Relaxed structures from a DFT study of Ge on P's site at the In core of the 30° Shockley partial in InP (F-43m)

They can include metastable forms and reference structures, such as a clean host or a free molecule. Learned potentials proposed many of the starting structures, and made any amorphous part.

The defect in the dipole's cell (GeIn288P287, charge -1), relaxed in r2SCAN:
576
Lattice="22.3452 -20.4671 0.9988 21.172 20.4671 -0.9253 0 0 16.707" pbc="T T T"
P 13.007 9.788 -0.408
In 27.55 7.216 -0.259
P 27.511 9.775 -0.258
In 15.44 10.621 -0.269
In 29.906 10.643 -0.342
P 17.895 6.386 -0.229
P 25.142 6.373 -0.198
In 20.314 7.229 -0.194
P 20.283 9.783 -0.208
In 22.696 10.631 -0.204
P 15.475 13.173 -0.238
P 22.696 13.187 -0.163
In 17.89 14.046 -0.168
In 25.101 14.037 -0.198
P 17.965 16.601 -0.077
P 25.128 16.593 -0.114
In 20.385 17.47 -0.053
In 15.858 0.442 0.031
In 22.938 0.413 0.019
P 13.521 -0.48 0.138
In 27.997 -2.98 0.227
In 13.546 -3.035 0.293
P 32.982 -3.729 0.355
In 11.174 -6.568 0.485
In 32.956 -6.307 0.472
P 11.225 -4.051 0.494
P 8.734 -7.281 0.62
In 6.343 -3.003 0.739
In 35.435 -2.914 0.83
P 6.396 -0.44 0.874
In 4.061 0.471 0.995
P 42.995 -0.443 1.114
In 40.6 0.42 1.178
P 4.409 3.007 1.246
P 35.642 -0.393 1.326
In 6.859 3.837 1.304
P 6.923 6.394 1.42
In 35.932 3.889 1.523
P 9.977 -0.637 1.63
P 35.966 6.444 1.564
In 9.361 7.213 1.615
P 11.893 2.922 1.716
P 33.525 3.128 1.687
In 31.143 7.292 1.705
P 31.126 9.84 1.732
In 11.798 10.682 1.66
In 14.303 3.827 1.841
P 14.245 6.382 1.761
P 28.76 6.388 1.827
P 16.658 9.777 1.829
In 26.31 10.626 1.837
P 19.183 2.974 1.95
In 28.827 3.825 1.886
P 21.524 6.376 1.901
In 16.672 7.224 1.852
In 23.936 7.223 1.89
P 23.902 9.78 1.881
In 19.075 10.634 1.881
P 19.094 13.19 1.922
P 26.303 13.183 1.875
In 21.505 14.046 1.938
P 31.268 -0.446 1.972
P 26.425 2.97 1.955
In 21.596 3.822 1.965
P 21.568 16.603 2.032
In 23.976 17.47 2.002
P 24.167 -0.442 2.107
In 12.245 0.412 2.142
In 19.345 0.425 2.13
In 26.568 0.415 2.072
P 16.943 -0.428 2.182
P 19.537 -17.482 2.303
In 21.937 -16.619 2.253
P 22.008 -14.059 2.337
In 24.421 -13.208 2.341
In 21.993 -6.393 2.338
P 21.926 -3.837 2.26
P 29.235 -3.833 2.35
In 17.1 -2.981 2.297
In 24.341 -2.992 2.266
In 33.522 0.657 2.336
In 17.198 -13.195 2.399
P 17.2 -10.638 2.428
P 24.446 -10.649 2.371
In 19.607 -9.795 2.376
In 26.867 -9.803 2.415
P 19.581 -7.238 2.357
P 26.858 -7.244 2.381
In 14.749 -6.405 2.448
P 14.706 -3.847 2.408
In 31.66 -2.944 2.381
In 29.282 -6.389 2.454
In 9.96 -3.102 2.477
P 31.729 -10.68 2.558
In 12.373 -9.821 2.566
P 12.354 -7.268 2.61
P 34.166 -7.212 2.593
In 7.529 -6.434 2.716
In 36.604 -6.393 2.826
P 7.558 -3.882 2.776
In 7.829 0.433 2.802
P 36.662 -3.837 2.915
In 39.108 -3.005 3.019
P 2.991 -0.439 3.107
P 39.386 -0.457 3.244
In 0.603 0.437 3.172
In 36.989 0.366 3.378
P 8.137 2.933 3.376
P 37.101 2.959 3.579
In 10.593 3.73 3.743
P 10.586 6.313 3.725
In 34.771 7.27 3.667
In 32.384 3.983 3.802
P 32.341 6.516 3.795
In 13.003 7.219 3.831
P 13.007 9.79 3.768
In 29.921 10.662 3.831
In 27.555 7.236 3.915
P 27.521 9.794 3.918
In 15.433 10.641 3.901
P 15.457 13.2 3.93
P 15.526 2.969 3.967
P 30.035 2.969 3.961
In 17.954 3.814 4.024
In 25.217 3.823 4.035
P 17.89 6.368 3.95
P 25.148 6.381 3.976
In 20.308 7.223 3.985
P 20.287 9.779 3.97
In 22.7 10.633 3.974
P 22.716 13.192 4.014
In 17.88 14.046 4.012
In 25.123 14.052 3.979
In 30.128 0.387 4.101
P 22.812 2.971 4.061
P 17.945 16.602 4.117
P 25.192 16.614 4.062
In 20.363 17.466 4.129
P 20.576 -0.439 4.204
P 27.731 -0.449 4.193
In 15.658 0.425 4.233
In 22.97 0.419 4.185
P 23.137 -17.471 4.34
In 25.553 -16.609 4.343
In 20.718 -2.99 4.343
In 18.318 -16.633 4.399
P 25.631 -14.052 4.435
In 20.794 -13.211 4.43
P 23.208 -7.242 4.433
In 18.375 -6.396 4.448
P 18.315 -3.841 4.378
P 25.564 -3.844 4.374
In 27.987 -2.991 4.414
P 13.219 -0.435 4.368
P 18.388 -14.065 4.475
In 28.055 -13.204 4.5
P 20.812 -10.648 4.463
P 28.093 -10.642 4.515
In 15.999 -9.801 4.527
In 23.226 -9.8 4.456
P 15.972 -7.247 4.519
In 25.628 -6.4 4.459
P 32.992 -3.723 4.536
In 13.473 -2.986 4.475
P 13.598 -10.651 4.624
In 30.522 -9.789 4.626
P 30.535 -7.217 4.564
In 11.111 -6.358 4.67
In 32.958 -6.304 4.653
P 11.055 -3.765 4.688
P 8.728 -7.251 4.796
In 6.433 -2.997 4.907
In 35.464 -2.964 5.016
P 6.751 -0.438 4.997
In 4.307 0.43 5.138
In 33.598 0.655 5.133
P 42.891 -0.441 5.295
In 40.496 0.425 5.379
P 4.451 2.985 5.413
P 35.842 -0.471 5.501
In 6.886 3.821 5.462
P 6.936 6.383 5.582
In 35.956 3.893 5.683
P 35.974 6.447 5.743
In 9.366 7.212 5.783
In 11.798 10.681 5.836
P 11.841 2.887 5.923
P 33.565 3.11 5.863
P 14.231 6.359 5.941
In 31.136 7.299 5.899
P 31.123 9.845 5.91
In 14.273 3.796 6.029
In 28.818 3.828 6.029
P 28.754 6.39 5.998
In 16.66 7.214 6.023
P 16.652 9.772 5.993
In 26.308 10.621 6.015
P 19.189 2.973 6.125
P 26.416 2.971 6.127
In 21.601 3.821 6.141
P 21.525 6.376 6.077
In 23.937 7.221 6.065
P 23.9 9.777 6.059
In 19.071 10.629 6.055
P 19.095 13.186 6.093
P 26.297 13.177 6.059
In 21.507 14.046 6.107
P 31.468 -0.38 6.178
P 21.574 16.603 6.196
In 23.982 17.479 6.159
P 16.965 -0.437 6.278
P 24.143 -0.445 6.296
In 19.359 0.423 6.265
In 26.536 0.416 6.267
In 21.922 -16.616 6.432
P 21.923 -3.839 6.445
In 24.337 -2.995 6.447
P 19.516 -17.48 6.48
P 22.001 -14.056 6.514
In 24.413 -13.198 6.519
P 24.446 -10.64 6.547
P 19.579 -7.237 6.541
In 21.991 -6.395 6.518
P 14.707 -3.856 6.534
P 29.26 -3.812 6.525
In 17.099 -2.989 6.453
In 17.204 -13.192 6.577
P 17.201 -10.635 6.612
In 19.609 -9.794 6.557
In 26.869 -9.794 6.594
P 26.867 -7.234 6.558
In 14.755 -6.412 6.605
In 29.293 -6.373 6.633
In 31.689 -2.904 6.569
In 12.102 0.404 6.564
P 31.731 -10.682 6.732
In 12.37 -9.822 6.703
P 12.355 -7.272 6.698
P 34.162 -7.215 6.772
In 7.523 -6.447 6.906
In 9.925 -3.101 6.918
In 36.598 -6.394 7.018
P 7.526 -3.9 6.999
P 36.644 -3.841 7.128
In 39.081 -2.986 7.211
P 3.019 -0.427 7.188
In 7.685 0.45 7.232
In 0.622 0.436 7.277
P 39.308 -0.435 7.465
In 36.906 0.454 7.626
P 8.092 2.968 7.58
P 9.934 -0.628 7.744
P 37.099 3.014 7.768
In 34.756 7.285 7.841
In 10.561 3.747 7.94
P 10.576 6.324 7.904
P 13.007 9.787 7.943
In 32.37 3.906 7.957
P 32.347 6.464 7.958
In 12.998 7.219 8.007
In 29.904 10.646 8.01
P 15.555 2.976 8.14
P 30.001 2.998 8.126
P 17.895 6.386 8.124
In 27.548 7.218 8.095
P 20.283 9.783 8.147
P 27.51 9.776 8.096
In 15.438 10.626 8.073
P 15.47 13.18 8.097
In 30.182 0.446 8.212
P 22.809 2.967 8.24
In 17.969 3.836 8.195
In 25.217 3.818 8.214
P 25.14 6.374 8.155
In 20.314 7.229 8.16
In 22.696 10.63 8.151
P 22.697 13.186 8.193
In 17.887 14.049 8.182
In 25.101 14.037 8.157
P 25.129 16.592 8.242
P 27.778 -0.433 8.337
P 17.959 16.604 8.282
In 20.381 17.471 8.3
P 20.529 -0.434 8.389
In 15.859 0.443 8.385
In 22.934 0.413 8.37
P 23.144 -17.473 8.503
In 25.562 -16.613 8.5
P 25.574 -3.837 8.547
In 20.7 -2.986 8.52
P 13.522 -0.479 8.492
In 18.329 -16.622 8.588
P 25.634 -14.055 8.599
In 20.796 -13.207 8.612
P 20.817 -10.646 8.64
In 23.23 -9.798 8.635
P 23.213 -7.24 8.609
In 18.361 -6.39 8.627
In 25.632 -6.393 8.634
P 18.292 -3.833 8.557
In 13.547 -3.035 8.647
In 27.997 -2.977 8.583
P 18.391 -14.057 8.656
In 28.061 -13.219 8.666
P 28.092 -10.655 8.689
In 15.982 -9.795 8.705
P 15.952 -7.236 8.7
P 30.529 -7.227 8.742
P 32.978 -3.741 8.718
P 13.57 -10.622 8.799
In 30.519 -9.797 8.802
In 11.174 -6.568 8.839
In 32.952 -6.315 8.835
P 11.225 -4.051 8.849
P 8.734 -7.278 8.974
In 6.344 -3.003 9.094
In 35.421 -2.906 9.209
P 6.397 -0.44 9.228
In 4.061 0.47 9.35
P 42.981 -0.44 9.448
In 40.583 0.421 9.519
P 35.603 -0.381 9.631
P 4.409 3.005 9.601
In 6.858 3.834 9.659
P 6.921 6.39 9.773
In 35.925 3.896 9.879
P 35.964 6.451 9.911
P 9.978 -0.637 9.987
P 33.523 3.126 10.038
In 9.359 7.207 9.968
In 11.795 10.672 10.014
P 11.893 2.922 10.07
P 14.244 6.383 10.114
In 31.143 7.295 10.051
P 31.126 9.842 10.082
In 14.303 3.828 10.195
In 28.826 3.824 10.235
P 28.76 6.388 10.176
In 16.67 7.228 10.203
In 23.936 7.223 10.245
P 16.654 9.783 10.176
P 23.902 9.78 10.236
In 19.072 10.637 10.234
In 26.31 10.626 10.192
P 26.303 13.183 10.23
P 31.262 -0.466 10.323
P 19.183 2.974 10.304
P 26.423 2.969 10.305
In 21.597 3.822 10.319
P 21.524 6.377 10.255
P 19.088 13.194 10.275
In 21.5 14.049 10.29
In 26.565 0.413 10.414
P 21.562 16.606 10.386
In 23.97 17.47 10.356
P 16.944 -0.427 10.536
P 24.164 -0.443 10.455
In 12.246 0.412 10.496
In 19.345 0.426 10.484
In 21.935 -16.62 10.605
P 21.926 -3.838 10.613
In 24.341 -2.993 10.619
P 19.535 -17.481 10.654
P 22.006 -14.06 10.69
In 24.419 -13.211 10.694
P 24.443 -10.652 10.724
In 19.608 -9.794 10.729
P 26.851 -7.25 10.734
P 19.581 -7.237 10.71
In 21.993 -6.393 10.69
P 29.223 -3.843 10.702
In 17.101 -2.981 10.651
In 31.648 -2.962 10.745
In 17.197 -13.193 10.754
P 17.2 -10.635 10.78
In 26.863 -9.807 10.768
In 14.75 -6.405 10.802
In 29.274 -6.397 10.81
P 14.707 -3.847 10.761
In 9.961 -3.102 10.832
In 33.502 0.665 10.764
P 31.726 -10.688 10.912
In 12.373 -9.82 10.922
P 34.161 -7.227 10.948
P 12.354 -7.268 10.964
In 7.53 -6.434 11.071
P 7.558 -3.882 11.131
In 36.6 -6.407 11.17
In 7.827 0.431 11.158
P 36.652 -3.867 11.264
In 39.083 -2.993 11.374
P 2.978 -0.437 11.457
In 0.585 0.434 11.518
P 39.382 -0.449 11.571
In 36.968 0.359 11.73
P 8.136 2.931 11.731
P 37.11 2.972 11.912
In 34.774 7.264 12.024
In 10.592 3.728 12.097
In 32.375 3.997 12.141
P 10.585 6.31 12.08
P 32.338 6.53 12.141
P 13.006 9.785 12.123
In 13.001 7.216 12.185
In 29.923 10.659 12.185
P 15.526 2.97 12.321
P 30.03 2.969 12.308
P 17.888 6.372 12.303
P 25.151 6.379 12.33
In 20.307 7.224 12.338
In 27.558 7.234 12.268
P 20.284 9.781 12.322
P 27.522 9.792 12.271
In 15.432 10.638 12.254
In 22.698 10.635 12.327
P 15.452 13.194 12.281
In 25.12 14.052 12.332
In 30.108 0.386 12.433
P 22.814 2.97 12.414
In 17.954 3.817 12.377
In 25.219 3.821 12.388
P 22.712 13.194 12.367
In 17.871 14.052 12.364
P 25.188 16.615 12.415
P 27.713 -0.453 12.537
In 22.974 0.418 12.538
P 17.933 16.607 12.467
In 20.35 17.471 12.481
P 20.579 -0.438 12.557
In 15.66 0.426 12.587
P 23.13 -17.474 12.692
In 18.314 -16.62 12.749
In 25.547 -16.614 12.696
P 18.316 -3.84 12.732
P 25.559 -3.847 12.727
In 20.719 -2.99 12.697
P 13.221 -0.435 12.722
P 18.393 -14.054 12.829
P 25.626 -14.057 12.788
In 20.797 -13.205 12.785
P 20.813 -10.644 12.816
In 23.226 -9.799 12.809
P 23.206 -7.242 12.787
In 18.376 -6.395 12.802
In 25.626 -6.401 12.813
In 13.474 -2.986 12.828
In 27.982 -2.994 12.767
In 28.049 -13.212 12.853
P 28.084 -10.653 12.868
In 15.999 -9.8 12.881
P 15.973 -7.247 12.872
P 30.518 -7.24 12.917
P 32.97 -3.768 12.88
P 13.6 -10.655 12.978
In 30.512 -9.805 12.981
In 11.112 -6.36 13.025
In 32.938 -6.329 13.006
P 11.057 -3.767 13.042
P 8.729 -7.253 13.15
In 6.43 -2.997 13.261
In 35.44 -2.965 13.356
P 6.742 -0.438 13.351
In 4.295 0.428 13.49
P 42.88 -0.437 13.646
In 33.56 0.669 13.578
In 40.475 0.419 13.725
P 4.447 2.983 13.766
In 6.882 3.818 13.816
Ge 35.815 -0.476 13.886
P 6.933 6.38 13.936
In 35.958 3.863 14.032
P 35.976 6.429 14.097
In 9.364 7.208 14.138
P 33.542 3.146 14.207
In 11.795 10.677 14.191
P 11.841 2.887 14.277
P 14.23 6.359 14.297
In 31.14 7.297 14.253
P 16.649 9.773 14.35
P 31.124 9.844 14.266
In 14.273 3.797 14.384
In 28.819 3.827 14.379
P 21.526 6.376 14.43
P 28.756 6.39 14.351
In 16.659 7.216 14.378
In 23.939 7.22 14.418
P 23.901 9.777 14.411
In 19.068 10.631 14.408
In 26.309 10.62 14.368
P 19.09 13.188 14.444
P 26.296 13.176 14.412
P 31.404 -0.381 14.521
P 19.19 2.974 14.478
P 26.417 2.969 14.481
In 21.603 3.821 14.494
In 21.503 14.048 14.459
P 21.57 16.606 14.545
In 23.977 17.48 14.511
P 16.966 -0.437 14.632
In 19.362 0.424 14.619
In 26.537 0.414 14.618
P 24.143 -0.446 14.651
P 19.508 -17.481 14.83
In 21.912 -16.62 14.785
P 21.922 -3.84 14.8
In 17.1 -2.989 14.807
In 24.336 -2.995 14.801
P 22 -14.059 14.867
In 17.2 -13.194 14.93
In 24.411 -13.201 14.873
P 24.444 -10.642 14.901
In 19.608 -9.794 14.911
In 26.866 -9.797 14.948
P 19.579 -7.237 14.896
P 26.863 -7.237 14.912
In 21.991 -6.395 14.873
P 14.708 -3.857 14.888
P 29.257 -3.815 14.877
In 31.688 -2.9 14.9
In 12.102 0.404 14.917
P 17.201 -10.636 14.966
In 14.756 -6.413 14.959
In 29.288 -6.375 14.984
P 31.728 -10.688 15.087
In 12.373 -9.826 15.057
P 12.357 -7.275 15.052
P 34.162 -7.223 15.124
In 7.523 -6.449 15.259
In 9.924 -3.101 15.271
In 36.604 -6.412 15.384
P 7.526 -3.902 15.352
P 36.647 -3.875 15.475
P 3.01 -0.425 15.543
In 39.067 -2.984 15.565
In 0.609 0.435 15.631
In 7.682 0.449 15.584
P 39.347 -0.439 15.844
P 8.091 2.968 15.933
In 36.935 0.452 15.986
P 9.933 -0.628 16.095
P 37.109 3.017 16.135
In 34.763 7.276 16.191
In 10.56 3.747 16.294
In 32.366 3.914 16.307
P 10.576 6.324 16.259
P 32.348 6.47 16.32
In 12.997 7.219 16.362
P 15.555 2.975 16.493
P 29.998 3.003 16.482
In 17.969 3.836 16.548
In 30.16 0.451 16.563
P 22.81 2.967 16.595
In 25.219 3.816 16.568
P 20.532 -0.434 16.743
P 27.767 -0.435 16.699
P 23.139 -17.474 16.856
In 18.33 -16.617 16.941
In 25.558 -16.613 16.853
P 18.292 -3.833 16.911
P 25.574 -3.837 16.902
In 20.7 -2.986 16.874
P 18.396 -14.053 17.009
P 25.633 -14.055 16.953
In 20.799 -13.204 16.964
In 28.06 -13.218 17.02
P 28.093 -10.653 17.042
P 20.819 -10.644 16.994
In 23.231 -9.797 16.988
P 23.214 -7.239 16.964
In 18.361 -6.391 16.981
In 25.633 -6.393 16.988
In 15.983 -9.796 17.058
P 15.953 -7.237 17.054
P 30.532 -7.223 17.093
P 13.573 -10.629 17.154
In 30.52 -9.794 17.154
